Calculated properties

- monoclinic yttrium cobalt telluride Y3CoTe [P2_1/m], +4.5% shear strain between [010] and [100]: DFT-PBEsol average DOS within approximately ±0.2 eV of the Fermi level 0.821 states/eV per atom, strain energy per atom 6.469 meV atom⁻¹, shear stress component 1.842 GPa